Simulation summary

According to r2SCAN + one-dimensional multiphonon theory with HSE06 coupling, Mn on Ga's site in InGaZnO4 (P2/m) (with its cations ordered, net spin 2 μB at charge +2 and 3 μB at charge +1) (remark: one charge would lose its carrier to a band; other routes probably dominate; such values missed their lab check badly, and real capture can be far faster) has a direct nonradiative multiphonon electron capture cross section at T = 300 K, initial charge state +2 of 6.5e-20 cm².

According to r2SCAN + one-dimensional multiphonon theory with HSE06 coupling, a Na-for-Hf substitution in baddeleyite-type hafnium oxide (M_tot = 1 μ_B at q = 0, M_tot = 0 μ_B at q = -1, metastable state at q = 0) (remark: the host also self-traps holes; from an extrapolated curve; near or past the s-wave limit, so it only shows fast capture; such values missed their lab check badly, and real capture can be far faster) has a direct non-radiative multiphonon capture cross-section for holes at 300 K, defect initially in charge state -1 of 3.6e-15 cm².

According to DD-r2SCAN + one-dimensional multiphonon theory with HSE06 coupling, a vacancy of Zn in wurtzite ZnO (P63mc) (net spin 3 μB at charge +1 and 2 μB at charge 0) (remark: the carrier changes its orbital on the way; from an extrapolated curve; depends on where the coupling is taken; such values missed their lab check badly, and real capture can be far faster) has a direct non-radiative multiphonon capture cross-section for holes at 300 K, defect initially in charge state 0 of 9.3e-15 cm².

According to r2SCAN + one-dimensional multiphonon theory with HSE06 coupling, Te on O's site in monoclinic ZrO2 (P21/c) (on the O site with 3 Zr neighbours at a mean 2.09 Å, net spin 0 μB at charge +2 and 1 μB at charge +1, in a metastable form at charge +1) (remark: it has rearranged away from the named sites; one charge is never the lowest (negative U); from an extrapolated curve; near or past the s-wave limit, so it only shows fast capture; depends on where the coupling is taken; such values missed their lab check badly, and real capture can be far faster) has a direct nonradiative multiphonon electron capture cross section at T = 300 K, initial charge state +2 of 4e-13 cm².